Computed values

| compound | symmetry | functional | remark | magnetic moment [μB per atom] |
|---|---|---|---|---|
| Ba2PtCuP2 | P-6m2 | r²SCAN+rVV10 | - | 0.00 |
| gamma-CuTi-type TiAg | - | r2SCAN | - | 0.00 |
| Ti3Cu | P4/mmm | r2SCAN | - | 1.03 |
| Cd2Ru(CN)6 | P-31m | r²SCAN+rVV10 | - | 0.00 |
| LuYO$_{2}$Cl$_{2}$ | No. 99 | r2SCAN | - | 0.00 |
| PrMgPdZn$_{3}$ | No. 160 | r2SCAN | 4f moments left out | 0.00 |
| LiCuHfSe$_{3}$ | No. 36 | r2SCAN | - | 0.00 |
| NaCuCl2 | R-3m | r2SCAN | - | 0.00 |
| ReOsB4 | P-6m2 | PBE | - | 0.00 |
| ScGaCl$_{4}$ | No. 13 | r²SCAN+D4 | - | 0.00 |
| Na$_{2}$PdF$_{6}$ | No. 150 | r2SCAN | - | 0.00 |
| Na$_{2}$MgGeO$_{4}$ | No. 7 | r2SCAN | - | 0.00 |